Simulation summary

the reaction Ru(cyclo[C(CH(CH2)(CH3))CHCHC(CH3)CHCH])* → Ru* + cyclo[C(CH(CH2)(CH3))CHCHC(CH3)CHCH]* on Ru(10-15) by harmonic transition-state theory on r²SCAN+rVV10//rev-vdW-DF2 (remark: the same calculation in rev-vdW-DF2 missed its lab check on barriers; the barrier may be far too high, as the path may not begin at the reactant's lowest pose) → decadic logarithm of the forward rate coefficient in s⁻¹ at 200 °C 3.5, decadic logarithm of the forward rate coefficient in s⁻¹ at 300 °C 5.2, decadic logarithm of the forward rate coefficient in s⁻¹ at 400 °C 6.5, log10 k_b (s⁻¹ per site, unit coverages) at 300 °C 6.7
the reaction cyclo[CCHCHCH(O)CHCH]* + O* → cyclo[CCCHCH(O)CHCH]* + OH* on Mo(110) by harmonic transition-state theory on rev-vdW-DF2 (remark: this method missed its lab check on barriers) → log10 of the forward rate constant in site⁻¹ s⁻¹ at 200 °C and unit coverages -1.0, log10 of the forward rate constant in site⁻¹ s⁻¹ at 300 °C and unit coverages 1.4, log10 of the forward rate constant in site⁻¹ s⁻¹ at 400 °C and unit coverages 3.2, log10 k_b (s⁻¹ per site, unit coverages) at 300 °C 6.2
Hf(NH2)Cl2* dissociation into HfCl2* and NH2* on the Hf/N-terminated HfN(100) surface by harmonic transition-state theory on r²SCAN+rVV10//rev-vdW-DF2 (remark: the same calculation in rev-vdW-DF2 missed its lab check on barriers) → decadic logarithm of the forward rate coefficient in s⁻¹ at 200 °C 2.0, decadic logarithm of the forward rate coefficient in s⁻¹ at 300 °C 3.9, decadic logarithm of the forward rate coefficient in s⁻¹ at 400 °C 5.2
reaction Rh(acac)(CO)2* → Rh(CO)2* + acac* on Rh(111) precovered with 10.2 O per nm², 1.57 nm² cell, acac: acetylacetonate by harmonic transition-state theory on optB88-vdW//rev-vdW-DF2 (remark: the same calculation in rev-vdW-DF2 missed its lab check on clean surfaces' barriers; a lower path may have been missed; may be too fast, as any rise to the separated fragments isn't counted) → decadic logarithm of the forward rate coefficient in s⁻¹ at 200 °C 4.5, decadic logarithm of the forward rate coefficient in s⁻¹ at 300 °C 6.0, decadic logarithm of the forward rate coefficient in s⁻¹ at 400 °C 7.1
the reaction CH3CH(CH3)CH3* → CH3CH(CH2)CH3* + H* on Al/Rh-terminated RhAl(110) by harmonic transition-state theory on RPBE//rev-vdW-DF2 (remark: the reactant is unbound in this method, so this means little) → decadic logarithm of the forward rate coefficient in s⁻¹ at 200 °C 2.5, decadic logarithm of the forward rate coefficient in s⁻¹ at 300 °C 4.2, decadic logarithm of the forward rate coefficient in s⁻¹ at 400 °C 5.5
decomposition of adsorbed Mo(NH3)Cl4 to adsorbed MoCl4 and NH3 over the Mo/N-terminated (001) surface of β-Mo2N by harmonic transition-state theory on r²SCAN+rVV10//rev-vdW-DF2 (remark: the same calculation in rev-vdW-DF2 missed its lab check on barriers; may include the slab's own magnetism; only an estimate, as no saddle converged) → decadic logarithm of the forward rate coefficient in s⁻¹ at 200 °C 2.0, decadic logarithm of the forward rate coefficient in s⁻¹ at 300 °C 4.3, decadic logarithm of the forward rate coefficient in s⁻¹ at 400 °C 5.9
the reaction SiHI2* → SiHI* + I* on Mo/Si-terminated tetragonal MoSi2(110) by harmonic transition-state theory on RPBE//rev-vdW-DF2 → decadic logarithm of the forward rate coefficient in s⁻¹ at 200 °C 10.5, decadic logarithm of the forward rate coefficient in s⁻¹ at 300 °C 10.9, decadic logarithm of the forward rate coefficient in s⁻¹ at 400 °C 11.2, log10 k_b (s⁻¹ per site, unit coverages) at 300 °C 11.1
decomposition of surface-bound CH2NCH to surface-bound CH2NC and hydrogen adatom on Cu(111) by harmonic transition-state theory on rev-vdW-DF2 (remark: this method missed its lab check on barriers) → decadic logarithm of the forward rate coefficient in s⁻¹ at 200 °C 6.7, decadic logarithm of the forward rate coefficient in s⁻¹ at 300 °C 8.1, decadic logarithm of the forward rate coefficient in s⁻¹ at 400 °C 9.0, log10 k_b (s⁻¹ per site, unit coverages) at 300 °C 6.4
the reaction [CH3][N]1[Si]2[N]([CH3])[C]12[CH3]* → cyclo[C(CH3)N(CH3)SiN(CH3)]* on Ir(111) by harmonic transition-state theory on r²SCAN+rVV10//rev-vdW-DF2 (remark: the same calculation in rev-vdW-DF2 missed its lab check on barriers; an earlier saddle may be higher; further bonds break past the saddle) → decadic logarithm of the forward rate coefficient in s⁻¹ at 200 °C -1.8, decadic logarithm of the forward rate coefficient in s⁻¹ at 300 °C 0.0, decadic logarithm of the forward rate coefficient in s⁻¹ at 400 °C 1.4, base-10 logarithm of the reverse reaction rate constant in s⁻¹ at 300 °C 7.2
loss of one I atom from adsorbed Al(C2H5)2I to the surface, forming Al(C2H5)2* and I*, on Al-terminated CuAl2(001) (θ phase) by harmonic transition-state theory on optB88-vdW//rev-vdW-DF2 (remark: the same calculation in rev-vdW-DF2 missed its lab check on barriers) → decadic logarithm of the forward rate coefficient in s⁻¹ at 200 °C 9.5, decadic logarithm of the forward rate coefficient in s⁻¹ at 300 °C 10.1, decadic logarithm of the forward rate coefficient in s⁻¹ at 400 °C 10.6, log10 k_b (s⁻¹ per site, unit coverages) at 300 °C 13.1, log10 of the reaction probability per gas-surface collision at 300 °C 0.0